Simulation summary

Compound, Space group, Method, Result
Sr3USc2As6, C2/m, r2SCAN+rVV10, average Bader volume per Sr atom 19.3 Å3; average Bader volume per U atom 20.1 Å3; average Bader volume per Sc atom 11.7 Å3; average Bader volume per As atom 34.2 Å3
trigonal Br2Mg, No. 164, r2SCAN+rVV10, conduction-band effective mass parallel to the ab plane 0.28 m₀; me*[001] 0.34 m₀
triclinic Cl6GePbRb2, No. 1, HSE, computed bandgap energy 2.4 eV
tetragonal Mg8Mn, No. 139, r²SCAN, real part of the dielectric function at 633 nm -27; Im(ε) at 633 nm 14
trigonal F6Fr2Os, No. 164, r²SCAN, magnetic moment per atom 0.0 Bohr magnetons per atom
rhombohedral Ce3InK3Se8, No. 166, r2SCAN+rVV10, EF-referenced center of mass of the occupied In 5s partial DOS -5.71 eV; number of 5p electrons per indium atom in filled states 1.6; number of 4p electrons per selenium atom in filled states 4.7; EF-referenced center of mass of the occupied Se 4p partial DOS -2.13 eV
MgRh2Al10, Cmcm, r²SCAN, cell volume per atom 16 Å³ per atom
monoclinic C6H12Cl2CuN4O4, No. 14, r2SCAN+rVV10, energy above the hull (EAH) 103 meV per atom; E_coh per atom 4.42 eV per atom; ρ 1.99 g/cc
Ba3OSeS, P21/m, r2SCAN+rVV10, B0 25 GPa
cubic O3Tl2, -, r²SCAN, interband contribution to ε2 at 3 eV 3.1; interband contribution to ε2 at 5 eV 3.6
monoclinic Li2S2SeU, No. 12, r²SCAN, magnetic moment per atom 0.3 Bohr magnetons per atom
antiperovskite CInSc3, -, r²SCAN, real part of the dielectric function at 633 nm 14; Im(ε) at 633 nm 13
EuZrP2, R-3m, r²SCAN, closest Zr–P contact distance 2.69 Å; closest Eu–P contact distance 2.90 Å
monoclinic AsSTe2Y4, No. 10, r2SCAN+rVV10, DOS at the Fermi level (SOC included) 0.36 per eV per atom
tetragonal CTaTi2Zn, No. 123, r²SCAN, real part of the dielectric function at 633 nm 14; Im(ε) at 633 nm 23
orthorhombic In8La3Mg3, No. 71, r²SCAN, "plasma frequency ωp 2.96 eV; vF,rms 5.01 ×10⁵ m/s; product of resistivity and mean free path 30.2 ×10⁻¹⁶ Ω m²; minimum plasma frequency 2.44 eV; largest intraband plasma frequency 3.41 eV; resistivity–mean free path product along the best axis 23.8 ×10⁻¹⁶ Ω m²"
triclinic Cr3NiO24P6, No. 1, r2SCAN+U, orbital-resolved DOS at EF for Ni 3d (eV⁻¹ per Ni atom) 0.13; orbital-resolved DOS at EF for Cr 3d (eV⁻¹ per Cr atom) 0.60; orbital-resolved DOS at EF for P 3p (eV⁻¹ per P atom) 0.008; orbital-resolved DOS at EF for O 2p (eV⁻¹ per O atom) 0.18
tetragonal AlF4Rb, No. 123, r²SCAN, pressure coefficient of the band gap dE_g/dP 88.3 meV/GPa; computed volume deformation potential of the band gap aV -5.52 eV; computed direct-gap volume deformation potential aV -5.65 eV; bulk modulus of elasticity 62.6 GPa
tetragonal Pd6ScSn, No. 123, r²SCAN, number of 5p electrons per tin atom in filled states 2.4; EF-referenced center of mass of the occupied Sn 5p partial DOS -4.34 eV
TiPd6Ag, P4/mmm, r²SCAN, formation enthalpy -0.4 eV per atom
monoclinic FeLi4O6Te, No. 5, r2SCAN+U, Weiss constant θ 1.4 K
tetragonal AgCo2Y5, No. 140, r²SCAN, volume scaling exponent of the magnetic moment 3.58; bulk modulus of elasticity 54.3 GPa
orthorhombic Au3SbSr, No. 63, r2SCAN+rVV10, number of 5d electrons per gold atom in filled states 9.8; EF-referenced center of mass of the occupied Au 5d partial DOS -4.56 eV; number of 5s electrons per antimony atom in filled states 1.8; EF-referenced center of mass of the occupied Sb 5s partial DOS -9.68 eV; number of 5p electrons per antimony atom in filled states 4.0; EF-referenced center of mass of the occupied Sb 5p partial DOS -3.40 eV
orthorhombic Pd3SnSr4, No. 25, r²SCAN, free-carrier plasma energy without interband screening 2.81 eV; minimum unscreened ħω_p over polarizations 1.56 eV; lowest-energy plasmon 6.68 eV; total solar absorptance of an opaque surface 50 %; visible light transmittance of a 10 nm film 40 %; hyperbolic bandwidth 0.00 eV